Calculated properties

At the CCSD(T)//ωB97X-D3(BJ) level, the gas-phase dissociative electron attachment e⁻ + SnF4(AsH3) → SnF3(AsH3) + F⁻ (remark: not checked against measurements) shows a thermochemical threshold at 0 K of 1.43 eV.